Simulation summary

## Ba3O8Rh2Sr (space group #164)
r2SCAN meta-GGA results
net magnetization: 0.14 Bohr magnetons per atom

## MoCoPt2 (space group Pmm2), spins up-up-down-down
WC results
net magnetization: 0.00 Bohr magnetons per atom